## one W adatom on 0.25 ML S/Cu(111)
transition-state theory on PBEsol results
remark: not checked against measurements; the added element's arrangement is assumed; the prefactor is assumed, and may be tenfold off
rate per path of hopping in the easiest direction (25 °C): 1.7e-18 s⁻¹
rate per path of hopping in the easiest direction (100 °C): 3e-12 s⁻¹
rate per path of hopping in the easiest direction (250 °C): 4.2e-05 s⁻¹
rate per path of hopping in the easiest direction (400 °C): 0.41 s⁻¹